Simulation summary

OFR2 predicts that HfZrSe2Te2 [C2/m] has a density of electronic states g(E) within roughly 0.2 eV on either side of the Fermi level of 0.118 states/eV per atom. MACE-MPA-0 (machine-learned potential) gives In$_8$P$_4$As$_3$Sb [P3m1] a lowest zone-center optical phonon frequency (negative if imaginary) of 21.47 cm-1.